Cd5ZnS6 (space group Pm)
functional: DD-RSH-CAM
calculated largest energy gap near the Fermi level: 2.767 eV
calculated electronic gap between occupied and empty levels: 2.767 eV

In3Al2N5 (space group I-4m2), neutral N vacancy (site 2 of 3), 50-atom cell
functional: HSE
calculated largest energy gap near the Fermi level: 2.234 eV
calculated electronic gap between occupied and empty levels: 0.000 eV
measured: Al0.40In0.60N (alloy, P63mc): optical gap = 2.3 eV (film, 298 K, apparent gap, high residual carrier concentration, optical transmittance)

Lu$_2$Sn$_2$O$_7$ (space group Fd-3m, #227), Sr atom occupying a Lu lattice site (Sr$_{\mathrm{Lu}}$), 1/8 substitution
functional: r2SCAN50
remark: doubtful: the moment doesn't fit the electron count, so bands are partly filled on this k-mesh
calculated largest energy gap near the Fermi level: 6.707 eV
calculated electronic gap between occupied and empty levels: 0.000 eV
total magnetic moment per cell: 0.500 μB
highest spin moment of any atom: 0.064 μB

CsGdCdSe$_3$ (space group Cmcm, #63), neutral Cd vacancy (V$_{\mathrm{Cd}}$), supercell size: 36 atoms
functional: DD-r2SCANH
calculated largest energy gap near the Fermi level: 2.533 eV
total magnetic moment per cell: 40 μB
highest spin moment of any atom: 6.823 μB
measured: undoped CsGdCdSe3 (Cmcm): band gap = 2.6 eV (single crystal, (010) face)

ScBi3Sb2Te9 (space group P3m1)
functional: HSE06+D3(BJ)
calculated largest energy gap near the Fermi level: 0.706 eV
calculated electronic gap between occupied and empty levels: 0.706 eV

SrHfO$_3$ (space group R-3c, #167), Nb atom occupying a Hf lattice site (Nb$_{\mathrm{Hf}}$), 1/6 substitution
functional: B3PW91
calculated largest energy gap near the Fermi level: 3.348 eV
calculated electronic gap between occupied and empty levels: 1.319 eV
total magnetic moment per cell: 1 μB
highest spin moment of any atom: 0.700 μB
measured: undoped SrHfO3 (cubic perovskite, Pm-3m): band gap = 6.1 eV

In$_5$Ga$_3$Te$_4$Se$_4$ (space group Cm, #8), neutral Ga-on-In antisite defect (Ga$_{\mathrm{In}}$) (site 1 of 5), supercell size: 48 atoms
functional: HSE06+D3(BJ)
calculated largest energy gap near the Fermi level: 0.900 eV
calculated electronic gap between occupied and empty levels: 0.900 eV

K$_4$Ru$_2$OCl$_{10}$ (space group I4/mmm, #139)
functional: GW (G0W0 from r2SCAN)
calculated largest energy gap near the Fermi level: 2.681 eV
calculated electronic gap between occupied and empty levels: 2.681 eV

CuInAl4O8 (space group F-43m), neutral O vacancy (next to 3 Al and 1 Cu), 28-atom cell
functional: r²SCAN
calculated largest energy gap near the Fermi level: 1.139 eV
calculated electronic gap between occupied and empty levels: 1.139 eV

Cd$_2$Hg$_2$S$_3$Te (space group Pm, #6), neutral Hg-on-Te antisite defect (Hg$_{\mathrm{Te}}$), supercell size: 32 atoms
functional: HSE
calculated largest energy gap near the Fermi level: 0.841 eV
calculated electronic gap between occupied and empty levels: 0.841 eV

ordered GaTe$_{0.5}$S$_{0.5}$ (space group Cm, #8), neutral Te-on-S antisite defect (Te$_{\mathrm{S}}$) (site 3 of 3), supercell size: 36 atoms
functional: rMS-RPBEl
calculated largest energy gap near the Fermi level: 1.254 eV
calculated electronic gap between occupied and empty levels: 1.254 eV

HgAt$_2$ (space group P4$_2$/nmc, #137), Cu atom occupying a Hg lattice site (Cu$_{\mathrm{Hg}}$), 1/8 substitution
functional: HSE06+D3(BJ)
calculated largest energy gap near the Fermi level: 1.056 eV
calculated electronic gap between occupied and empty levels: 0.000 eV

Cu10In5B5Se18Br2 (space group P1), close pair
functional: DFT-LDA
calculated largest energy gap near the Fermi level: 0.267 eV
calculated electronic gap between occupied and empty levels: 0.267 eV

Hf$_3$Ti$_2$S$_4$Se$_6$, freestanding sheet
functional: HSE
remark: doubtful
calculated largest energy gap near the Fermi level: 0.921 eV
calculated electronic gap between occupied and empty levels: 0.921 eV

ScAgTe$_2$ (space group R3m, #160)
functional: DD-RSH-CAM
calculated largest energy gap near the Fermi level: 1.188 eV
calculated electronic gap between occupied and empty levels: 1.188 eV

InAl$_3$As$_3$Sb (space group P1, #1), neutral Sb-on-Al antisite defect (Sb$_{\mathrm{Al}}$) (next to 2 As and 2 Sb), supercell size: 32 atoms
functional: HSE
calculated largest energy gap near the Fermi level: 0.870 eV
calculated electronic gap between occupied and empty levels: 0.463 eV

Mg$_2$ZnWO$_6$ (space group R3, #146), Ca atom occupying a Mg lattice site (Ca$_{\mathrm{Mg}}$) (site 2 of 2), 1/8 substitution
functional: HSE
calculated largest energy gap near the Fermi level: 4.517 eV
calculated electronic gap between occupied and empty levels: 4.517 eV

Cs$_2$ThCl$_6$ (space group Fm-3m, #225), Rb atom occupying a Cs lattice site (Rb$_{\mathrm{Cs}}$), 1/8 substitution
functional: HSE
calculated largest energy gap near the Fermi level: 6.494 eV
calculated electronic gap between occupied and empty levels: 6.494 eV

GeBi4Te7 (space group P-3m1), S substituting for Te (site 2 of 4), 1 in 21
functional: rMS-RPBEl
calculated largest energy gap near the Fermi level: 0.544 eV
calculated electronic gap between occupied and empty levels: 0.544 eV
measured: undoped GeBi4Te7 (P-3m1): band gap = 0.22 eV (0 K)

rocksalt ZnO (space group Fm-3m, #225)
functional: HSE
calculated largest energy gap near the Fermi level: 2.709 eV
calculated electronic gap between occupied and empty levels: 2.709 eV
measured: ZnO (phase not stated): band gap = 3.37 eV (bulk literature value)

Hg$_2$Zn$_2$STe$_3$ (space group Cm, #8), Al atom occupying a Zn lattice site (Al$_{\mathrm{Zn}}$) (next to 4 Te), 1/8 substitution
functional: HSE
calculated largest energy gap near the Fermi level: 0.513 eV
calculated electronic gap between occupied and empty levels: 0.000 eV

Sc$_2$PbZrO$_6$ (space group R3, #146), neutral Zr vacancy (V$_{\mathrm{Zr}}$), supercell size: 70 atoms
functional: HSE
calculated largest energy gap near the Fermi level: 2.209 eV
calculated electronic gap between occupied and empty levels: 2.209 eV

InS (space group Pnnm, #58)
functional: HSE
calculated largest energy gap near the Fermi level: 2.526 eV
calculated electronic gap between occupied and empty levels: 2.526 eV
measured: band gap = 2.07 eV (β, orthorhombic, indirect)

Lu$_2$ScAlO$_6$ (space group C2/m, #12), Ti atom occupying a Sc lattice site (Ti$_{\mathrm{Sc}}$), 1/4 substitution
functional: vdW-DF2
calculated largest energy gap near the Fermi level: 3.244 eV
calculated electronic gap between occupied and empty levels: 0.455 eV